{"compound": "a-InGaZnO (In:Ga:Zn = 1:4:1) with one O atom replaced by N", "system": "at an O site originally bonded to Ga at 1.83 Å, Ga at 1.87 Å, Ga at 1.97 Å", "method": "hybrid DFT (HSE06)", "remark": "a learned potential made the glass; not checked against measurements, and a related check on crystals missed; a single hole may be bound too weakly; one site in one model", "effective Hubbard correlation energy U of the defect [eV]": -0.06}
{"compound": "cleavage of free (CF3)2CHOH⁺ into CF3CH(CF2)OH and F with the charge retained on the F fragment", "system": "parent molecule: hexafluoroisopropanol", "method": "ωB97M-V//ωB97X-D3(BJ)", "remark": "not checked against measurements", "E_diss at 0 K [eV]": 11.46}
{"compound": "the gas-phase dissociative electron attachment e⁻ + MnBr(CO)2 → Mn(CO)2⁻ + Br", "method": "ωB97M-V//ωB97X-D3(BJ)", "remark": "not checked against measurements; a ground state's spin is unsure; spin-contaminated", "thermodynamic threshold energy at 0 K [eV]": 3.17}
{"compound": "GaN:Er (8.33 cat%), layered hexagonal structure with the layers fixed flat", "system": "stress-free, one quasi-random Ga44Er4N48 cell", "method": "DFT-PBEsol", "remark": "not checked against measurements", "E − Ewz [meV per formula unit]": 393.6}